Calculated properties

compound; space group; system; functional; remark; result
zinc blende BN; -; (Hᵢ + Mg_B) complex; HSE06; -; "metastable acceptor ionization energy (0/-) 5.53 eV; metastable transition level ε(0/-) measured down from the CBM 0.27 eV; metastable transition level ε(-/2-) measured from the VBM 4.05 eV; metastable transition level ε(-/2-) measured down from the CBM 1.74 eV"
diamond cubic Si; Fd3̄m, cubic; (B_Si + As_Si) complex; HSE06; shallow levels aren't counted; most favorable charge state for all E_F from VBM to CBM 0 e
Ca₂Ge₇O₁₆; P4̄b2, tetragonal; Pm_Ca, in the growth limit that most favours this defect; r2SCAN with HSE06 band edges; further charges may be stable; formation energy with the Fermi level at midgap -0.85 eV
Cu3Si; Pmmn; (001) surface, ending in Cu over Si; r²SCAN; -; E_surf 1.29 J m-2
Ba₉Nb₁₀O₃₀; P1̄, triclinic; (010) slab, terminated by O (out of NbO₂), with Ba (out of BaO), 2 O (out of NbO₂), BaO, NbO₂, BaO, NbO₂, BaO, NbO₂ and BaO beneath and, on the other side, terminated by Nb (out of NbO₂), with O (out of BaO), NbO (out of NbO₂) and BaO beneath; r²SCAN; -; "mean surface energy γ 1.44 J m-2; mean tensile surface stress τ (in-plane average) 0.3 N/m"
Ca₃Bi₂O; Cmcm, orthorhombic; (010) slab, Ca-terminated, with Bi beneath; r2SCAN+rVV10; -; Δz of surface Ca (positive away from the slab center) -0.19 angstrom
Cu3NbSe2S2; Cmm2; Nb on Cu's site, site 2a at 0 0 0, in the growth that favours it most; r2SCAN with HSE06 band edges; -; "defect formation energy at the valence band maximum (q = +2) 1.94 eV; defect formation energy at the valence band maximum (q = +1) 2.15 eV; defect formation energy at the valence band maximum (q = 0) 3.26 eV; defect formation energy at the valence band maximum (q = -1) 5.21 eV; defect formation energy at the valence band maximum (q = -2) 8.05 eV"
zinc blende MgSe; -; Cu_Mg; r2SCAN+rVV10 with HSE06 band edges; -; emission FWHM at 300 K for electron capture in charge state 0 0.31 eV
YCo₁₂B₆; R3̄m, rhombohedral; (101̄1) slab, terminated by half a layer of Y, with 2 Co beneath; r²SCAN; -; Δz of surface Y (positive away from the slab center) -0.38 angstrom
CrSn₃Se₆; R3, rhombohedral; (011̄2) slab, terminated by half a layer of Se, with Se and Se beneath and, on the other side, terminated by half a layer of Se, with Se and Sn beneath; r2SCAN+rVV10; -; "mean surface energy γ 0.49 J m-2; mean tensile surface stress τ (in-plane average) 0.2 N/m"
AgGaP2Se6; P-31c; O on Se's site; r2SCAN+rVV10 with HSE06 band edges; -; "transition level ε(+/0) measured from the VBM 0.11 eV; donor ionization energy (+/0) 1.25 eV"
Cd₂BeO₃; Cmc2₁, orthorhombic; V_O, 4a (0, 0.41, 0.16), allowed μ_i giving the lowest defect ΔH_f; r2SCAN with HSE06 band edges; further charges may be stable; formation energy with the Fermi level at midgap -0.53 eV
Ba₂FeTaO₆; Fm3̄m, cubic; (110) slab, terminated by half a layer of O, with Ba₂FeTaO₂ beneath; r2SCAN+U; -; Δz of surface O (positive away from the slab center) -0.11 angstrom
Ba3SrN2F2; Cm; neutral F vacancy, site 2a at 0.34 0 0.13, F-rich; r²SCAN; -; formation energy E_f 6.32 eV
Sc₄In₂O₉; P3̄c1, trigonal; In_Sc, Wyckoff position 4d (1/3, 2/3, 0.31), most favorable growth conditions for the defect; r2SCAN with HSE06 band edges; -; "defect formation energy at the valence band maximum (q = 0) -0.02 eV; defect formation energy at the valence band maximum (q = -1) 5.66 eV; defect formation energy at the valence band maximum (q = -2) 11.46 eV"
Heusler Pd₂HfAl; Fm3̄m, cubic; (111) slab, terminated by half a layer of Al, with Pd beneath; r²SCAN; -; direction-averaged surface stress (tensile positive) 1.6 N/m
Zn3BeTe4; P-43m; Al on Zn's site, in the growth that favours it most; r2SCAN+rVV10 with HSE06 band edges; -; "defect formation energy at the valence band maximum (q = +1) -0.84 eV; defect formation energy at the valence band maximum (q = 0) 1.79 eV; defect formation energy at the valence band maximum (q = -1) 3.75 eV"
BaPt(PO₄)₂; C2/m, monoclinic; (112̄) slab, O-terminated, with O and O beneath, from the bulk band edges; HSE06; -; EA 4.57 eV
Ir₅Sn₇; I4mm, tetragonal; (211) slab, terminated by half a layer of Sn, with IrSn₂ beneath; r²SCAN; -; work function Φ 4.55 eV
LiPd₂Tl; I4/mmm, tetragonal; (101) slab, Li-terminated, with Pd beneath and, on the other side, Pd-terminated, with Tl beneath; r²SCAN; -; "mean surface energy γ 1.03 J m-2; mean tensile surface stress τ (in-plane average) -0.4 N/m"
EuGe2-type CaSi₂; P3̄m1, trigonal; (101̄1) slab, Si-terminated, with Ca beneath; r²SCAN; -; direction-averaged surface stress (tensile positive) 1.4 N/m
Ca₅Nb₄O₁₅; P3̄m1, trigonal; (0001) slab, Ca-terminated, with 3 O beneath, from the bulk band edges; r²SCAN; -; ionization potential (IP) 6.29 eV
Ca₈In₃; P1̄, triclinic; (001) slab, terminated by half a layer of Ca, with Ca beneath; r²SCAN; -; work function Φ 2.40 eV
antiperovskite Ca3BiN; Pm-3m; Bi on N's site, in the growth that favours it most; r2SCAN with HSE06 band edges; -; "defect formation energy at the valence band maximum (q = +2) 4.53 eV; defect formation energy at the valence band maximum (q = +1) 4.10 eV; defect formation energy at the valence band maximum (q = 0) 4.14 eV"